DFT results

* magnesium platinum oxide (Mg2PtO4) [Cmmm]: MACE-MPA-0 (machine-learned potential) G_VRH 54.92 GPa, E_VRH 141.1 GPa, Poisson's ratio (Voigt–Reuss–Hill average) 0.284, longitudinal sound speed in the polycrystalline material 5.362 km/s, shear sound speed (polycrystalline) 2.943 km/s, Debye temperature from elastic constants 432.6 K
* GaFe intermetallic [Pm-3m]: MACE-MPA-0 (machine-learned potential) G_VRH 29.40 GPa, E_VRH 81.13 GPa, stiffness matrix element C11 118.1 GPa, stiffness matrix element C12 111.4 GPa, stiffness matrix element C13 111.9 GPa, stiffness matrix element C33 111.4 GPa
* CsHSi [P21/m]: PET-MAD-S 1.6 (machine-learned potential) G_VRH 10.04 GPa, E_VRH 25.22 GPa, Poisson's ratio (Voigt–Reuss–Hill average) 0.256, longitudinal sound speed in the polycrystalline material 3.039 km/s, shear sound speed (polycrystalline) 1.741 km/s, Debye temperature from elastic constants 191.8 K
* Hf5Ag3 intermetallic [P4/mmm]: PET-OMat-S (machine-learned potential) G_VRH 45.69 GPa, E_VRH 120.2 GPa, stiffness matrix element C11 162.8 GPa, stiffness matrix element C12 65.90 GPa, stiffness matrix element C13 90.49 GPa, stiffness matrix element C33 158.2 GPa
* titanium lead nitride (Ti4PbN2) [Cmcm]: PET-OMAD-S (machine-learned potential) G_VRH 83.30 GPa, E_VRH 214.6 GPa, Poisson's ratio (Voigt–Reuss–Hill average) 0.288, longitudinal sound speed in the polycrystalline material 6.059 km/s, shear sound speed (polycrystalline) 3.306 km/s, Debye temperature from elastic constants 463.6 K
* LaSnO2Br [Fmm2]: MACE-MPA-0 (machine-learned potential) G_VRH 29.87 GPa, E_VRH 75.51 GPa, highest zone-center phonon frequency of the computed cell 480.6 cm⁻¹, ΔE vs. I4mm order 19.20 meV/atom, Poisson's ratio (Voigt–Reuss–Hill average) 0.264, longitudinal sound speed in the polycrystalline material 3.945 km/s
* potassium lithium gallium fluoride (K2LiGaF6) [Fm-3m]: DFT (PBEsol) G_VRH 27.74 GPa, E_VRH 70.54 GPa, stiffness matrix element C11 74.46 GPa, stiffness matrix element C12 39.88 GPa, stiffness matrix element C44 38.08 GPa
* cesium lutetium cadmium sulfide (CsLuCdS3) [Cmcm]: MACE-MPA-0 (machine-learned potential) G_VRH 14.73 GPa, E_VRH 36.43 GPa, Poisson's ratio (Voigt–Reuss–Hill average) 0.236, longitudinal sound speed in the polycrystalline material 2.948 km/s, shear sound speed (polycrystalline) 1.732 km/s, Debye temperature from elastic constants 185.8 K
* C54 Al2Ru: r2SCAN meta-GGA G_VRH 114.9 GPa, E_VRH 285.3 GPa, Poisson's ratio (Voigt–Reuss–Hill average) 0.241, longitudinal sound speed in the polycrystalline material 7.348 km/s, shear sound speed (polycrystalline) 4.290 km/s
* ordered Zr0.5Ti0.5S1.75Se0.25 [Cm]: MACE-MPA-0 (machine-learned potential) G_VRH 25.28 GPa, E_VRH 63.70 GPa, Poisson's ratio (Voigt–Reuss–Hill average) 0.260, longitudinal sound speed in the polycrystalline material 4.663 km/s, shear sound speed (polycrystalline) 2.656 km/s, Debye temperature from elastic constants 311.5 K
* cadmium aluminum telluride (CdAl2Te4) [P-42m]: r2SCAN meta-GGA G_VRH 17.42 GPa, E_VRH 44.66 GPa, stiffness matrix element C11 51.78 GPa, stiffness matrix element C12 35.00 GPa, stiffness matrix element C13 22.77 GPa
* nickel indium tin antimonide (Ni4In3Sn2Sb) [P3m1]: PET-OMat-S (machine-learned potential) G_VRH 28.57 GPa, E_VRH 77.11 GPa, stiffness matrix element C11 114.1 GPa, stiffness matrix element C12 75.82 GPa, stiffness matrix element C13 69.32 GPa, stiffness matrix element C33 112.2 GPa
* rhombohedral KNbO3 [R3m]: vdW-DF-cx G_VRH 50.38 GPa, E_VRH 134.6 GPa, stiffness matrix element C11 240.8 GPa, stiffness matrix element C12 97.99 GPa, stiffness matrix element C13 78.06 GPa
* Ti3Pt [Cmcm], on the lattice of Hf3Pt: PET-OMat-S (machine-learned potential) G_VRH 24.08 GPa, E_VRH 62.36 GPa, Poisson's ratio (Voigt–Reuss–Hill average) 0.295, longitudinal sound speed in the polycrystalline material 3.492 km/s, shear sound speed (polycrystalline) 1.883 km/s, Debye temperature from elastic constants 227.9 K
* lanthanum aluminum oxide (La6Al2O) [Fm-3m]: MACE-MPA-0 (machine-learned potential) G_VRH 19.82 GPa, E_VRH 52.19 GPa, stiffness matrix element C11 68.54 GPa, stiffness matrix element C12 36.81 GPa, stiffness matrix element C44 23.01 GPa, Poisson's ratio (Voigt–Reuss–Hill average) 0.316
* ZrPtAl [P-62m]: PET-OMAD-S (machine-learned potential) G_VRH 35.39 GPa, E_VRH 98.42 GPa, stiffness matrix element C11 208.4 GPa, stiffness matrix element C12 94.64 GPa, stiffness matrix element C13 146.8 GPa, stiffness matrix element C33 153.6 GPa